DFT results

the gas-phase reaction MoHBr5 → MoBr4 + HBr | PBE0-D3(BJ) (remark: not checked against measurements) | reaction enthalpy at 298 K: -101.9 kJ/mol | reaction entropy at 298 K and 1 bar: 142 J/(mol K)
gas-phase reaction Al(C2H5)Cl2 → AlHCl2 + C2H4 | optB88-vdW//PBE0-D3(BJ) (remark: the same calculation in ωB97M-V missed its lab check) | reaction enthalpy at 298 K: 119.5 kJ/mol
vapor-phase ligand metathesis of MoO2Br2 with AlCl3 giving MoO2BrCl and AlBrCl2 | PBE0-D3(BJ)//ωB97X-D3(BJ) (remark: not checked against measurements) | reaction enthalpy at 298 K: 5.6 kJ/mol
gas-phase reaction MoBr4 + HI → MoBr3I + HBr | PBE0-D3(BJ)//ωB97X-D3(BJ) (remark: the same calculation in ωB97M-V missed its lab check on transition metals' reaction enthalpies) | reaction enthalpy at 298 K: -2.4 kJ/mol
gas-phase reaction PtMe2(cod) + SiH4 → PtHMe(cod) + SiH3Me, cod: 1,5-cyclooctadiene | ωB97M-V//PBE0-D3(BJ) (remark: not checked against measurements) | reaction enthalpy at 298 K: -36.3 kJ/mol | Gibbs energy of reaction at 298 K and 1 bar: -43 kJ/mol | Gibbs energy of reaction at 500 K and 1 bar: -49 kJ/mol | Gibbs energy of reaction at 700 K and 1 bar: -54 kJ/mol
gas-phase reaction CH2CHNCH2 → CH2CNCH2 + H | r2SCAN-D4//PBE0-D3(BJ) (remark: not checked against measurements) | reaction enthalpy at 298 K: 365.2 kJ/mol
gas-phase reaction CH2CNH → CH2CN + H | RPBE//PBE0-D3(BJ) | reaction enthalpy at 298 K: 283.4 kJ/mol
gas-phase reaction InH2Me → InH + CH4 | CCSD(T)//PBE0-D3(BJ) (remark: not checked against measurements) | reaction enthalpy at 298 K: -33.8 kJ/mol
gas-phase reaction Al(N(CH3)2)2(EtCp) → AlH(N(CH3)2)(EtCp) + CH3NCH2 | ωB97M-V//PBE0-D3(BJ) (remark: not checked against measurements) | reaction enthalpy at 298 K: 150.5 kJ/mol
bimolecular gas-phase abstraction step CH3 + MoO2I2 → CH3I + MoO2I | PBE0-D3(BJ)//ωB97X-D3(BJ) (remark: the same calculation in ωB97M-V missed its lab check on transition metals' reaction enthalpies) | reaction enthalpy at 298 K: 48.3 kJ/mol
the gas-phase protolysis MoO2Br2 + CH3CH(CH3)OH → MoO2(CH3CH(CH3)O)Br + HBr | ωB97M-V//ωB97X-D3(BJ) (remark: this method missed its lab check on transition metals' reaction enthalpies) | reaction enthalpy at 298 K: -2.7 kJ/mol | Gibbs energy of reaction at 100 °C and 1 bar: 8.2 kJ/mol | Gibbs energy of reaction at 200 °C and 1 bar: 11.7 kJ/mol | Gibbs energy of reaction at 300 °C and 1 bar: 15.1 kJ/mol | Gibbs energy of reaction at 400 °C and 1 bar: 18.6 kJ/mol
gas-phase reaction SiPh(OMe)3 + HF → SiPhF(OMe)2 + MeOH | ωB97M-V//PBE0-D3(BJ) (remark: not checked against measurements) | reaction enthalpy at 298 K: -38.0 kJ/mol | Gibbs energy of reaction at 298 K and 1 bar: -47 kJ/mol | Gibbs energy of reaction at 500 K and 1 bar: -54 kJ/mol | Gibbs energy of reaction at 700 K and 1 bar: -60 kJ/mol
gas-phase abstraction Ru(EtCp)2 + H → Ru(cyclo[C(CHCH3)CHCHCHCH])(EtCp) + H2 | PW6B95-D3(BJ)//ωB97X-D3(BJ) (remark: the same calculation in ωB97M-V missed its lab check on transition metals' reaction enthalpies) | reaction enthalpy at 298 K: -62.3 kJ/mol
gas-phase reaction SiCl3OCH3 → SiCl3O + CH3 | RPBE//PBE0-D3(BJ) (remark: not checked against measurements) | reaction enthalpy at 298 K: 358.5 kJ/mol
gas-phase reaction HI → H + I | CCSD(T)//PBE0-D3(BJ) (remark: not checked against measurements) | reaction enthalpy at 298 K: 293.5 kJ/mol
gas-phase reaction SiH(CH3)3 + CH3OH → Si(CH3)3(OCH3) + H2 | CCSD(T)//ωB97X-D3(BJ) | reaction enthalpy at 298 K: -98.0 kJ/mol
gas-phase reaction Ga(iPr)3 + H2O → Ga(iPr)2(OH) + C3H8 | PBE0-D3(BJ) (remark: not checked against measurements) | reaction enthalpy at 298 K: -91.9 kJ/mol | reaction entropy at 298 K and 1 bar: 25 J/(mol K)
gas-phase reaction CH3CH2OH + cyclo[CH2SiH2CH2SiH2] → CH3CH2OSiH2CH2SiH2CH3, second reactant: a molecular model of a carbosilane ring of two Si; surface modeled: a low-k organosilicate | r2SCAN-D4//ωB97X-D3(BJ) (remark: not checked against measurements) | reaction enthalpy at 298 K: -182.3 kJ/mol
vapor-phase ligand metathesis of TiCl4 with Zn(C2H5)2 giving Ti(C2H5)Cl3 and Zn(C2H5)Cl | PW6B95-D3(BJ)//ωB97X-D3(BJ) (remark: not checked against measurements) | reaction enthalpy at 298 K: -21.8 kJ/mol
gas-phase reaction Si(OCH3)3(CH2CH2CH3) + SiF(OH)(OSiH3)2 → Si(OCH3)2(CH2CH2CH3)(OSiF(OSiH3)2) + CH3OH, second reactant: a molecular model of a silanol beside a fluoride; surface modeled: silica | r2SCAN-D4//ωB97X-D3(BJ) (remark: not checked against measurements) | reaction enthalpy at 298 K: -35.4 kJ/mol
gas-phase reaction Sn(OiPr)4 + H2S → Sn(OiPr)3(SH) + iPrOH | PBE0-D3(BJ) (remark: not checked against measurements) | reaction enthalpy at 298 K: -36.9 kJ/mol | reaction entropy at 298 K and 1 bar: 55 J/(mol K)
the gas-phase reaction Sn(NEt2)4 → Sn(NHEt)(NEt2)3 + C2H4 | r2SCAN-D4//PBE0-D3(BJ) (remark: not checked against measurements) | reaction enthalpy at 298 K: 76.1 kJ/mol
reaction of BCl3 with Si2Cl6 to form BCl2SiCl3 and SiCl4 in the gas phase | CCSD(T)//ωB97X-D3(BJ) (remark: not checked against measurements) | reaction enthalpy at 298 K: -4.8 kJ/mol
gas-phase reaction SnMe3(NiPr2) → SnHMe3 + iPrN=CMe2 | CCSD(T)//PBE0-D3(BJ) (remark: not checked against measurements) | reaction enthalpy at 298 K: 66.8 kJ/mol